First-principles data

Q: What does HSE06 give for MgCdSeS in Pca21?
A: The magnetic moment per atom is 0.00 μB/atom.

Q: What does r²SCAN give for ZnGa3ON3 in Pmn21?
A: The magnetic moment per atom is 0.00 μB/atom.

Task: estimate the r²SCAN result for MgPt15Si24 in P3m1, trigonal.
Answer: magnetic moment per atom 0.00 μB/atom

Q: What does r2SCAN+rVV10 give for SrIn2Te2Se2 in Cccm, orthorhombic?
A: The magnetic moment per atom is 0.00 μB/atom.